We ran r2SCAN+rVV10 on Os2As2TeSe [P21] and found that its computed band gap is 1.0 eV.
When Ru3SeS5 [Pmn21] is calculated with DFT-HSE06, the computed band gap is 1.6 eV.
We ran DFT-r2SCAN on orthorhombic Na₂W₂O₇ [Pmma] and found that its computed band gap is 0.0 eV.
We ran DFT-HSE06 on tetragonal Sr₃GeO₅ [P4/ncc] and found that its computed band gap is 4.7 eV.
When Ta2SiTe4 [P21/c] is calculated with QSGW, the computed band gap is 0.2 eV.
When monoclinic Li₄Ca₃Ge₂N₆ [C2/m] is calculated with DFT-HSE06, the computed band gap is 3.9 eV.
When rhombohedral Ba₅Ru₄O₁₅ [R3̄m] is calculated with DFT-r2SCAN, the computed band gap is 0.8 eV.
When orthorhombic CdInSbTe [Pmn2₁] is calculated with DFT-HSE06, the computed band gap is 0.9 eV.
When LiAgSiS3 [P21/c] is calculated with DFT-HSE06, the computed band gap is 3.4 eV.
We ran HSE06+D3 on CsBeSbSiTe2 [P2221] and found that its computed band gap is 1.1 eV.
When tetragonal Cs₂NaRhCl₄ [P4/mmm] is calculated with HSEsol, the computed band gap is 2.0 eV.
When Cs4Ag2TaSbTe8 [C2] is calculated with r2SCAN+rVV10, the computed band gap is 0.8 eV.